First-principles data

crystal	case	functional	remark	tr(ε∞)/3
tetragonal (P42/nmc) Hf0.25Zr0.75O2 with Ca on 3.12% of the cation sites and compensating vacancies on 1.56% of the O sites	stress-free, one quasi-random Zr24Hf7CaO63 cell	DFT (LDA)	not checked against measurements	5.44
ZrO2:(Sc,F) in the polar Pca2₁ phase, 6.25% cation-site Sc and 3.12% anion-site F	σ = 0, single SQS configuration, Zr30Sc2O62F2	DFT-HSE06	not checked against measurements	4.60
vacancy-compensated Mg-doped HfO2 (monoclinic, P21/c) with 3.12% Mg on cation sites and 1.56% vacancies on O sites	σ = 0, single SQS configuration, Hf31MgO63	DFT (LDA)	not checked against measurements	4.90
polar orthorhombic (Pca21) HfO2 with Cd on 6.25% of the cation sites and compensating vacancies on 3.12% of the O sites	stress-free, one quasi-random Hf30Cd2O62 cell	DFT (LDA)	not checked against measurements	5.12
monoclinic (P21/c) Hf0.5Zr0.5O2 with Te on 6.25% of the cation sites	stress-free, one quasi-random Hf15Zr15Te2O64 cell	DFT (LDA)	not checked against measurements	5.29
tetragonal (P42/nmc) HfO2 with La on 6.25% of the cation sites and F on 3.12% of the anion sites	stress-free, one quasi-random Hf30La2O62F2 cell	DFT (LDA)	not checked against measurements	5.12
Hf0.5Zr0.5O2 with the monoclinic P21/c structure and dual cation substitution by La (12.5%) and Ta (12.5%)	σ = 0, single SQS configuration, Hf12Zr12La4Ta4O64	DFT (LDA)	not checked against measurements	5.28
Hf0.5Zr0.5O2 in the monoclinic P21/c phase	σ = 0, single SQS configuration, Hf16Zr16O64	DFT (LDA)	not checked against measurements	5.14
Ce-alloyed polar Pca2₁ Hf0.5Zr0.5O2 with Ce on 6.25% of cation sites	σ = 0, single SQS configuration, Hf15Zr15Ce2O64	DFT-HSE06	not checked against measurements	4.62
tetragonal (P42/nmc) ZrO2 with Be on 3.12% of the cation sites and compensating vacancies on 1.56% of the O sites	clamped to the polar phase's (001) plane at 0% biaxial strain, in its own lowest orientation, one quasi-random Zr31BeO63 cell	DFT (LDA)	not checked against measurements	5.43
monoclinic (P21/c) Hf0.5Zr0.5O2 with Nb on 6.25% of the cation sites and N on 3.12% of the anion sites	stress-free, one quasi-random Hf15Zr15Nb2O62N2 cell	DFT (LDA)	not checked against measurements	5.37
aluminum- and fluorine-doped tetragonal ZrO2 (space group P42/nmc) with Al on 12.5% of the cation sites and F on 6.25% of the anion sites	σ = 0, single SQS configuration, Zr28Al4O60F4	DFT-HSE06	not checked against measurements; the tetragonal cell is distorted, and is tetragonal only on average	4.41